With a dielectric-dependent hybrid + SOC, we obtain for the SrSnO3/SrHf0.25Sn0.75O3 heterojunction, coherently strained to (001)-oriented LaScO3 a band offset VBM(SrSnO3) − VBM(SrHf0.25Sn0.75O3) of -0.0196 eV, a computed band gap of SrSnO3 of 4.25 eV and a computed band gap of SrHf0.25Sn0.75O3 of 5.29 eV. With a dielectric-dependent hybrid + SOC, we obtain for the YScO3/Y0.5Bi0.5ScO3 heterojunction, coherently strained to (001)-oriented Y0.5Bi0.5ScO3 a band offset VBM(YScO3) − VBM(Y0.5Bi0.5ScO3) of -0.808 eV, a computed band gap of YScO3 of 6.56 eV and a computed band gap of Y0.5Bi0.5ScO3 of 4.20 eV. With a dielectric-dependent hybrid + SOC, we obtain for β-Al1.25Ga0.75O3/β-In0.25Ga1.75O3 on β-Ga2O3(010) (remark: this method failed a lab check: barrier for holes) a band offset VBM(β-Al1.25Ga0.75O3) − VBM(β-In0.25Ga1.75O3) of -0.0318 eV. With a dielectric-dependent hybrid + SOC, we obtain for the β-Al0.5In0.25Ga1.25O3/β-In0.25Ga1.75O3 heterojunction, coherently strained to (001)-oriented β-In0.25Ga1.75O3 (remark: this method failed a lab check: barrier for holes) a band offset VBM(β-Al0.5In0.25Ga1.25O3) − VBM(β-In0.25Ga1.75O3) of 0.0855 eV. Calculations on Mg0.3125Zn0.6875O/Cd0.0625Zn0.9375O on Cd0.0625Zn0.9375O(0001) with HSE06 + SOC (remark: this method failed a lab check: barrier for holes) yield a band offset VBM(Mg0.3125Zn0.6875O) − VBM(Cd0.0625Zn0.9375O) of -0.278 eV. With HSE06 + SOC, we obtain for the Zn0.375Cd0.625S0.0625Se0.9375/Al0.125Ga0.875As0.5Sb0.5 heterojunction, coherently strained to (110)-oriented ZnS0.25Te0.75 a band offset VBM(Zn0.375Cd0.625S0.0625Se0.9375) − VBM(Al0.125Ga0.875As0.5Sb0.5) of -1.27 eV, a computed band gap of Zn0.375Cd0.625S0.0625Se0.9375 of 1.66 eV and a computed band gap of Al0.125Ga0.875As0.5Sb0.5 of 0.855 eV. Calculations on the AlN/Al0.4375Ga0.5625N heterojunction, coherently strained to (0001)-oriented AlN with HSE06 + SOC (remark: this method failed a lab check: barrier for holes) yield a band offset VBM(AlN) − VBM(Al0.4375Ga0.5625N) of -0.477 eV. Calculations on AlN/Al0.25Ga0.75N on GaN(0001) with HSE06 + SOC (remark: this method failed a lab check: barrier for holes) yield a band offset VBM(AlN) − VBM(Al0.25Ga0.75N) of -0.305 eV. With HSE06 + SOC, we obtain for the In0.125Al0.625Ga0.25N/GaN heterojunction, coherently strained to (10−10)-oriented GaN (remark: this method failed a lab check: barrier for holes) a band offset VBM(In0.125Al0.625Ga0.25N) − VBM(GaN) of -0.242 eV. With HSE06 + SOC, we obtain for Al0.1875Ga0.8125N/In0.1875Al0.3125Ga0.5N on Al0.1875Ga0.8125N(10−10) (remark: this method failed a lab check: barrier for holes) a band offset VBM(Al0.1875Ga0.8125N) − VBM(In0.1875Al0.3125Ga0.5N) of -0.0170 eV. Calculations on the GaP0.125Sb0.875/GaP0.3125Sb0.6875 heterojunction, coherently strained to (001)-oriented InP with HSE06 + SOC yield a band offset VBM(GaP0.125Sb0.875) − VBM(GaP0.3125Sb0.6875) of 0.211 eV and a computed band gap of GaP0.125Sb0.875 of 0.773 eV. Calculations on Ge/In0.3125Al0.6875As0.375P0.625 on GaAs(110) with HSE06 + SOC yield a band offset VBM(Ge) − VBM(In0.3125Al0.6875As0.375P0.625) of 1.23 eV, a computed band gap of Ge of 0.711 eV and a computed band gap of In0.3125Al0.6875As0.375P0.625 of 2.00 eV.